DFT results

Calculations on substitutional Hf on the Y site (Hf_Y) in C15 Ir2Y (1 out of 8) with vdW-DF (remark: doubtful: it includes the strain energy of another functional's geometry) yield an energy of substitution of 0.80 eV. Calculations on a neutral Hf antisite on the Ti site (Hf_Ti) in HfMo2Si4Ti (Pm) (32-atom supercell, elemental reference states) with r²SCAN (remark: doubtful: the cells may differ in a second way, such as a distortion that only some of them made, so their differences needn't come from the stated change) yield an E_form of -0.07 eV.